compound	system	theory	remark	result
S at the Ir Σ3 (111)[1-10] symmetric tilt GB (fcc)	one solute atom per 0.77 nm²	r2SCAN meta-GGA	not checked against measurements	free-surface segregation energy from a substitutional site in bulk Ir (negative if bound) (solute at its most stable site on either fracture surface) -5.01 eV
Al at the Ir(111)/bcc Ta(110) coincidence interface	one solute atom per 0.77 nm², matched at 6:5 surface cells, rotated by 19.5°, Ta strained by 0.8% and -1.3%	r2SCAN meta-GGA	not checked against measurements; an idealized interface, with no sites tried inside the Ta; the conductor would break within itself first	free-surface segregation energy from a substitutional site in bulk Ir (negative if bound) (solute on the Ir fracture surface) -0.40 eV
O at the Ir/TiN coincidence phase boundary with (111) planes facing each other and N-terminated TiN	one solute atom per 1.02 nm², matched at 16:13 surface cells, rotated by 13.9°, TiN strained by 0.8% and 0.8%	r2SCAN meta-GGA	not checked against measurements; an idealized interface, with no sites tried inside the TiN	free-surface segregation energy from a substitutional site in bulk Ir (negative if bound) (solute on the Ir fracture surface) -4.57 eV
interfacial Ru in the Ir(111)/SiO2(0001) coincidence interface (crystalline SiO2, α-quartz structure, O-terminated)	one solute atom per 0.83 nm², matched at 13:4 surface cells, rotated by 13.9°, SiO2 strained by -0.4% and -0.4%	r2SCAN meta-GGA	not checked against measurements; an idealized interface, with no sites tried inside the SiO2; the partner has distorted; the fracture surfaces are metastable; the bare oxygen-rich face may have a lower form	free-surface segregation energy from a substitutional site in bulk Ir (negative if bound) (solute on the Ir fracture surface) -0.11 eV
F at the coincidence interface of Ir(111) with Al-terminated α-Al2O3(0001)	one solute atom per 0.77 nm², matched at 3:1 surface cells, rotated by 30°, Al2O3 strained by -1.1% and -1.1%	r2SCAN meta-GGA	not checked against measurements; an idealized interface, with no sites tried inside the Al2O3; the cell's two interfaces act on each other across the thin layer	free-surface segregation energy from a substitutional site in bulk Ir (negative if bound) (solute on the Ir fracture surface) -4.33 eV
oxygen at the coincidence-lattice interface of iridium (111) with the tantalum-terminated (0001) face of WC-type TaN	one solute atom per 1.02 nm², matched at 16:13 surface cells, rotated by 13.9°, TaN strained by 2.7% and 2.7%	r2SCAN meta-GGA	not checked against measurements; an idealized interface, with no sites tried inside the TaN; the host has moments that may be an artifact; the conductor would break within itself first	free-surface segregation energy from a substitutional site in bulk Ir (negative if bound) (solute on the Ir fracture surface) -3.74 eV
S solute at the Ir(111)∥BLG coincidence-lattice interface	one solute atom per 0.83 nm², matched at 13:16 surface cells, rotated by 13.9°, graphene strained by -0.5% and -0.5%	r2SCAN+rVV10	not checked against measurements; an idealized interface, with no sites tried inside the graphene	free-surface segregation energy from a substitutional site in bulk Ir (negative if bound) (solute on the graphene fracture surface) 0.08 eV
Cl at the Ir(111)/N-terminated wurtzite AlN(000-1) coincidence interface	one solute atom per 0.77 nm², matched at 4:3 surface cells, rotated by 30°, AlN strained by 1% and 1%	r2SCAN meta-GGA	not checked against measurements; an idealized interface, with no sites tried inside the AlN; includes a transfer of charge that parted faces wouldn't have	free-surface segregation energy from a substitutional site in bulk Ir (negative if bound) (solute on the AlN fracture surface) -5.74 eV